First-principles data

Compound & Symmetry & System & Functional & Remark & Surface energy σ [J m-2] & experiment \\
\hline
marcasite FeS2 & Pnnm & (210) surface, no spin & r²SCAN & - & 1.51 & - \\
Sr$_{3}$Ca$_{3}$Pb$_{2}$O$_{8}$ (strontium calcium lead oxide) & R3m & (12-32) facet & r²SCAN & - & 0.58 & - \\
TiAuIn intermetallic & F-43m & (2 1 0) facet & r²SCAN & - & 1.50 & - \\
(0 1 0)-oriented M-LiTa$_{3}$O$_{8}$ surface & - & - & r²SCAN & - & 1.21 & - \\
LiPd$_{3}$H$_{4}$ (lithium palladium hydride) & Pbam & (0 2 1) facet & r²SCAN & - & 0.93 & - \\
ScNbB$_{4}$ (scandium niobium boride) & Immm & (0 1 1) facet & r²SCAN & - & 2.90 & - \\
YbCu$_{2}$Al intermetallic & P6$_{3}$/mmc & (11-20) facet & r²SCAN & - & 1.41 & - \\
CuPd2Ir3O6 & P-3m1 & (10-11) surface & r²SCAN & - & 1.25 & - \\
Hf3CuBe2Ge3 & P-62m & (30-32) surface & r²SCAN & - & 1.83 & - \\
BaLa$_{2}$O$_{4}$ (barium lanthanum oxide) & Fd-3m & (2 1 1) facet & r²SCAN & may be polar & 0.92 & - \\
AuIn$_{5}$Te$_{8}$ (gold indium telluride) & P-42m & (0 0 1) facet & r²SCAN+rVV10 & may be polar & 0.28 & - \\
Mg$_{7}$ZnO$_{8}$ (magnesium zinc oxide) & Fm-3m & (3 1 1) facet & r²SCAN & - & 2.08 & - \\
Ni2Al5Te2 & P-3m1 & (0001) surface, no spin & r²SCAN+rVV10 & - & 0.18 & - \\
(1 0 1)-oriented cristobalite SiO$_{2}$ surface & P4$_{1}$2$_{1}$2 & - & r²SCAN & - & 0.94 & SiO2 (phase not stated): mean surface energy = 0.3 J/m² \\
LiHf2Ta3P6 & P63/mcm & (10-12) surface & r²SCAN & - & 1.28 & - \\
NiNb$_{2}$O$_{6}$ (nickel niobium oxide) & Pbcn & (0 1 0) facet & r²SCAN+U & - & 1.09 & - \\
zincospiroffite (Zn$_{2}$Te$_{3}$O$_{8}$) & - & (0 0 1) facet & r²SCAN & - & 0.38 & - \\
(1 7 0)-oriented Zn$_{3}$Sn$_{2}$P$_{4}$Te surface & Cmc2$_{1}$ & - & r²SCAN+rVV10 & - & 0.74 & - \\
ZnFeO(PO4) & Cc & (100) surface & r²SCAN+U & - & 0.38 & - \\
Nd2Cu3Zn3Ge3 & P-62m & (11-20) surface & r²SCAN & - & 1.22 & - \\
AgTe$_{2}$ (silver telluride) & Pa-3 & (2 0 1) facet & r²SCAN+rVV10 & - & 0.43 & - \\
ZrNi$_{2}$Be$_{3}$ intermetallic & P6/mmm & (21-30) facet & r²SCAN+rVV10 & - & 2.77 & - \\
Sr$_{4}$TiTa$_{3}$O$_{12}$ (strontium titanium tantalum oxide) & Im-3m & (1 0 0) facet & r²SCAN & - & 1.33 & - \\
(2 0 1)-oriented LaGaGeO$_{5}$ surface & Pbam & - & r²SCAN & - & 1.01 & - \\